Calculated properties

Within PW91, InAlO₃ (space group #8) is found to have an electron effective mass of 0.24 m₀.
Within DFT-PBEsol, the (11-20) surface of CoAg (space group P-6m2) (6.7 Å film) is found to have an average nearest-neighbor distance ⟨dNN⟩ of 2.441 Å, a vertical distance between the film's topmost and bottommost nuclei of 5.712 Å and a shortest interatomic distance of 2.204 Å.
Within DFT-PBE, a neutral Se vacancy in a sheet of GeSe2 (36-atom cell) is found to have a calculated energy gap between occupied and unoccupied states of 0.000 eV.
Within DFT-r2SCAN, the (110) surface plane of L21 Co₂MnGa (thickness t = 8.0 Å) is found to have a net spin moment of 1.35 μB per atom.
Within DFT-PBEsol, CSi3 (space group P3m1) is found to have an atomic volume of 14.6 A^3/atom.
Within DFT-PBEsol, the (001) surface of clinopyroxene MgGeO3 (space group C2/c) (7.6 Å film) is found to have a γ_surf of 1.37 J m⁻².
The (100) surface plane of MnP-type nickel monosilicide (space group #62) (thickness t = 5.2 Å) was studied in DFT (LDA), where its density of electronic states g(E) within roughly 0.2 eV on either side of the Fermi level equals 0.709 states/eV per atom.
Within DFT (LDA), B1 titanium carbide is found to have a bulk modulus B0 of 291 GPa. In experiments on it, the bulk modulus is 241 GPa (single crystal, 298 K).
Within DFT-PBEsol, a bromine-on-tellurium substitution (Br_Te) (next to 1 Ag, 1 Al and 2 Cd) in AgCd₂AlTe₄ (space group #25) (1/16 substitution) is found to have a density of electronic states g(E) within roughly 0.4 eV on either side of the Fermi level of 0.093 states/eV per atom.
Within DFT-PBEsol, a (001)-oriented film of cobalt monophosphide (CoP) (with a thickness of about 11 Å) is found to have a work function φ of 5.08 eV.
A sulfur-on-arsenic substitution (S_As) (site 5 of 6) in Ga₂AlAs₃ (space group #8) (with 4.17% sulfur) was studied in DFT-PBEsol, where its calculated largest energy gap near the Fermi level equals 0.593 eV and its calculated energy gap between occupied and unoccupied states equals 0.000 eV.
In₃AlSbP₃ (space group #25) was studied in MACE-MPA-0 (machine-learned potential), where its atomic volume equals 27.1 A^3/atom.
The (110) surface plane of calcium hydride fluoride (CaHF) (space group #216) (thickness t = 11.6 Å) was studied in HSE06@PBE, where its calculated band gap equals 4.94 eV.
A tellurium-on-bromine substitution (Te_Br) in WSBr (space group #216) (with 12.5% tellurium) was studied in TPSS, where its calculated largest energy gap near the Fermi level equals 0.667 eV and its calculated energy gap between occupied and unoccupied states equals 0.000 eV.
ZrSnN₂Cl₂ (space group #12) was studied in HSE06@PBE, where its calculated band gap equals 2.52 eV.
ordered Mg₀.₂₅Zn₀.₇₅O (space group #38) was studied in PBEsol+D3 (remark: doubtful: it includes the strain energy of another functional's geometry), where its heat of formation equals -1.79 eV/atom.
The (010) surface plane of SnSi₅ (space group #44) (5.9 Å film with H-terminated surfaces) was studied in DFT-PBE, where its calculated band gap equals 1.13 eV.
Within WC, a neutral potassium-site vacancy (V_K) in KPt₂Se₃ (space group #166) (24-site supercell) (remark: doubtful) is found to have a net μ_spin per cell of 0.000 μB and a largest on-site spin moment of 0.000 μB.
An aluminum-on-platinum substitution (Al_Pt) in FePtPdNi (space group #47) (with 12.5% aluminum) was studied in DFT-PBEsol, where its lattice parameter a equals 3.641 Å, its b lattice parameter equals 3.775 Å, its lattice parameter c equals 3.779 Å, its average of the 12 shortest interatomic distances from the doping site equals 2.623 Å and its volumetric strain based on volume per atom equals -0.468 %.
Within PET-MAD-S 1.6 (machine-learned potential), ordered InP₀.₂As₀.₈ (space group #160) is found to have a heat of formation of -0.38 eV/atom.
The (10-10) surface plane of ordered Sn₀.₅Ge₀.₅ (space group #164) (11.3 Å film with H-terminated surfaces) was studied in DFT-PBE, where its surface energy γ relative to the bulk crystal and gas-phase H₂ equals 0.224 J m⁻².
A neutral tellurium-site vacancy (V_Te) (site 4 of 6) in ScSb₃Te₆ (space group #8) (30-site supercell) was studied in HSEsol, where its calculated largest energy gap near the Fermi level equals 0.357 eV and its calculated energy gap between occupied and unoccupied states equals 0.357 eV.
The (111) surface plane of bcc tungsten (thickness t = 7.4 Å) was studied in DFT (LDA), where its density of electronic states g(E) within roughly 0.2 eV on either side of the Fermi level equals 0.947 states/eV per atom.
A neutral sulfur-site vacancy (V_S) (next to 3 Cu) in a sheet of CuAl₂S₄ (28-site supercell) was studied in DFT-PBEsol, where its density of electronic states g(E) within roughly 0.4 eV on either side of the Fermi level equals 0.270 states/eV per atom.
MnAsPO₆ (space group #149) was studied in MACE-MPA-0 (machine-learned potential), where its transverse acoustic velocity vT in polycrystalline form equals 4.000 km s⁻¹ and its ΘD (elastic) equals 608.5 K.
Within r²SCAN+D4, Bi₄O₄TeSe (space group #65) is found to have a mixing enthalpy with respect to I4/mmm Bi₂O₂Se and I4/mmm Bi₂O₂Te of 8.415 meV atom⁻¹.
The (010) surface of Ge5STe4 (space group Cm) (8.1 Å film) was studied in DFT (LDA), where its γ_surf equals 0.41 J m⁻².
Within PET-OMat-S+D3(BJ) (machine-learned potential), a neutral hydrogen interstitial (Hᵢ) in Bi₂Sb₂Se₃Te₃ (space group #8) (supercell size: 30 atoms, reference: pure elements) is found to have a formation enthalpy of 0.95 eV.
The (110) surface plane of NbFeZn₂ (space group #123) (thickness t = 7.7 Å) was studied in DFT-PBE (remark: doubtful: it includes the strain energy of another functional's geometry), where its γ_surf equals 1.79 J m⁻².
Within HSE06@PBE, a 2D sheet of β-triniobium octabromide (2 ML) is found to have an ionisation energy of 4.31 eV.
Within DFT-HSE06, a 2D sheet of InSbSeTe₂ (space group #160) (1-layer) is found to have an electron affinity χ of 4.75 eV.
Within AM05, the (110) surface plane of chalcopyrite silver gallium selenide (thickness t = 4.3 Å) is found to have an electron affinity χ of 3.67 eV.